Simulation summary

With r²SCAN, we obtain for a Zn atom (neighbours O at 1.95, 1.99 and 2.04 Å; H at 1.64 Å; nearest metal Zn at 2.84 Å; 1.64 Å from the defect) at interstitial H (charge -1; as H on metal; nearest metals Zn at 1.6 Å, Ga at 1.8 Å, Zn at 2.4 Å, Ga at 3.0 Å and Zn at 3.1 Å) in non-crystalline Ga-Zn oxide of metal composition Ga:Zn = 1:1 (remark: not checked against measurements; a learned potential made the glass; usually not the lowest form at this charge; without the cell's charged background, about 0.2 eV higher per unit of positive charge; with the core hole its sign may differ) an initial-state Zn 1s core-level binding energy shift relative to the Zn average in the defect-free film of -0.01 eV and a Zn 1s binding energy shift in the initial-state approximation, relative to the same atom without the defect of -0.17 eV. Calculations on a Zn atom (neighbours O at 1.93, 1.95 and 1.97 Å; H at 1.69 Å; nearest metal Zn at 2.63 Å; 1.69 Å from the defect) at interstitial H (charge -1; as H on metal; nearest metals Zn at 1.7 Å, Zn at 2.0 Å, Zn at 2.4 Å, Zn at 2.5 Å and Zn at 2.9 Å) in non-crystalline Ga-Zn oxide of metal composition Ga:Zn = 1:5 with r²SCAN (remark: not checked against measurements; a learned potential made the glass; usually not the lowest form at this charge; without the cell's charged background, about 0.2 eV higher per unit of positive charge; with the core hole its sign may differ) yield an initial-state Zn 1s core-level binding energy shift relative to the Zn average in the defect-free film of 0.14 eV and a Zn 1s binding energy shift in the initial-state approximation, relative to the same atom without the defect of -0.15 eV. With r²SCAN, we obtain for a Zn atom (bonded to 4 O; 2.83 Å from the defect) at interstitial H (charge -1; as a hydroxyl; nearest metals Zn at 2.5 Å, Ga at 2.5 Å, Zn at 2.6 Å, Ga at 2.7 Å and Zn at 2.8 Å) in non-crystalline Ga-Zn oxide of metal composition Ga:Zn = 1:2 (remark: not checked against measurements; a learned potential made the glass; it may ionize in a larger cell; metals trap two of the electrons, and in HSE06 such forms are almost never as stable as charge +1; without the cell's charged background, about 0.2 eV higher per unit of positive charge; with the core hole its sign may differ) an initial-state Zn 1s core-level binding energy shift relative to the Zn average in the defect-free film of 0.14 eV and a Zn 1s binding energy shift in the initial-state approximation, relative to the same atom without the defect of -0.41 eV. With r²SCAN, we obtain for a Zn atom (bonded to 4 O; 2.63 Å from the defect) at interstitial H (charge -1; as a hydroxyl; nearest metals Zn at 2.2 Å, Zn at 2.2 Å, Zn at 2.6 Å, In at 2.7 Å and In at 2.9 Å) in non-crystalline In-Zn oxide of metal composition In:Zn = 1:2 (remark: not checked against measurements; a learned potential made the glass; it may ionize in a larger cell; metals trap two of the electrons, and in HSE06 such forms are almost never as stable as charge +1; without the cell's charged background, about 0.2 eV higher per unit of positive charge; with the core hole its sign may differ) an initial-state Zn 1s core-level binding energy shift relative to the Zn average in the defect-free film of 0.03 eV and a Zn 1s binding energy shift in the initial-state approximation, relative to the same atom without the defect of 0.18 eV. Calculations on a Zn atom (bonded to 4 O; to 3 O without the defect; 2.30 Å from the defect) at interstitial H (charge -1; as a hydroxyl; nearest metals Zn at 2.3 Å, Ga at 2.5 Å, Ga at 3.1 Å, Zn at 3.4 Å and Ga at 3.4 Å) in amorphous Ga-Zn oxide (Ga:Zn = 2:1) with r²SCAN (remark: not checked against measurements; a learned potential made the glass; metals trap two of the electrons; without the cell's charged background, about 0.2 eV higher per unit of positive charge; with the core hole its sign may differ) yield an initial-state Zn 1s core-level binding energy shift relative to the Zn average in the defect-free film of -0.48 eV and a Zn 1s binding energy shift in the initial-state approximation, relative to the same atom without the defect of -0.82 eV.